Calculated properties

Q: What does WC give for LiMg2Mn3O8 (R3m, #160)?
A: The magnetic moment per atom is 0.57 μB/atom.

Q: What does DFT-r2SCAN give for the (0001) facet of ilmenite NiTiO3 (R-3, #148) (film 18.1 angstroms in thickness) (remark: not the ground state)?
A: The maximum atom-resolved spin moment is 1.612 Bohr magnetons.

Q: What does DFT-r2SCAN give for HfTiSi4 (Amm2, #38)?
A: The N(E) within ~0.4 eV of EF is 0.247 states/eV per atom.

Task: estimate the HSE06@PBE result for Mg2ZnS3 (P-3m1).
Answer: calculated Eg^dir 3.284 eV

Task: estimate the DFT-PBE result for the (11-20) facet of GaAlN2 (P3m1, #156) (film 7.9 angstroms in thickness).
Answer: VBM depth below vacuum 5.68 eV

Q: What does LAK give for a (110) film of InAs (about 9 Å thick)?
A: The VBM depth below vacuum is 5.21 eV.

Task: estimate the DFT-PBE result for the (100) surface of ScNbSi2 (Pmn21) (5.5 Å film).
Answer: electron work function 3.83 eV

Task: estimate the DFT-PBEsol result for a neutral As_Sb center in Ga3Al3As5Sb (P3m1, #156) (48-atom cell, μi = μi(pure element)).
Answer: energy of formation -0.58 eV